Computed values

At the DFT-PBE level, wurtzite BeO (P63mc) shows an elastic stiffness coefficient c33 of 463.7 GPa, an elastic stiffness coefficient c44 of 136.8 GPa, a Poisson's ratio ν_H in the Hill approximation of 0.207, a longitudinal sound velocity v_l (polycrystalline) of 11.86 km/s, a polycrystalline shear wave velocity of 7.208 km/s and an elastic Debye temperature θ_D of 1238 K. Experimentally, it has a C33 of 494 GPa (bromellite), a C44 of 153 GPa (bromellite, 298 K), a Poisson's ratio of 0.26 (ceramic, 99.5% BeO), a longitudinal speed of sound of 12.391 km/s (wurtzite, 298 K, Hill average from single-crystal constants, ultrasonic pulse), a transverse speed of sound of 7.411 km/s (wurtzite, 298 K, Hill average from single-crystal constants, ultrasonic pulse) and a Debye temperature of 1260 K (hexagonal).